We ran PBEsol on the band of the Si-H stretch of SiH bonded to three Si (2 modes per cell) at the reacting site after the step SiHCl3(g) → SiHCl2* + Cl* (at two neighbouring top atoms (bare Si and bare Si)) on otherwise H-terminated Si(111) (1.2 nm² cell) (remark: not checked against measurements; the product may have lower forms; rough, from few k-points) and found that its IR intensity per cell summed over both in-plane directions is 2.2 km/mol.
We ran PBEsol on the band of the antisymmetric deformation of CH3 bonded to Si (6 modes per cell) at the reacting site before the step O-SiMe3* + Al2Me6 → O-Al2Me5* + SiMe4 (earlier: SiMe3(NMe2) binds at O-H and loses NMe2 as HNMe2) on SiO₂(101) (α-cristobalite, 4.9 single silanols/nm²) (1.6 nm² cell) (remark: not checked against measurements) and found that its IIR per cell (E ⊥ surface) is 13 km/mol.
We ran rev-vdW-DF2 on the band of the Ga-O stretch of O bonded to Ga and Si (mixed with the Si-O stretch of O bonded to Ga and Si; one mode per cell) at the reacting site before the step O-SiH3* + H2O → O-SiH2(OH)* + H2 (earlier: SiH3(NiPr2) binds at O-H and loses NiPr2 as HNiPr2) on amorphous InGaZnO4 with 6.9 OH per nm² (1.2 nm² cell) (remark: not checked against measurements; one small patch, and a learned potential made the glass) and found that its IIR per cell (E ⊥ surface) is 5.6 km/mol.
When the band of the bend of OH bonded to two Hf (the higher in wavenumber of 2 such; one mode per cell) at the reacting site after the step O-H* + MoF6 → O-MoF5* + HF on hydroxylated monoclinic HfO2(-111), with 2.3 terminal OH and 2.3 bridging OH per nm² (1.3 nm² cell) is calculated with r2SCAN+rVV10 (remark: not checked against measurements; other bonds also changed, which the equation doesn't show; the product may have lower forms), the IIR per cell (E ⊥ surface) is 2.1 km/mol.
We ran PBEsol on the band of the rock of CH2 bonded to C and Si (mixed with the rock of CH2 bonded to two C; one mode per cell) at the reacting site after the step N-H* + Si(nPr)(OMe)3 → N-Si(nPr)(OMe)2* + MeOH on β-Si₃N₄(0001) with surface densities of 6.0 nm⁻² for NH₂ and 6.0 nm⁻² for NH (1.5 nm² cell) (remark: not checked against measurements; the product may have lower forms) and found that its IIR per cell (E ⊥ surface) is 1.5 km/mol.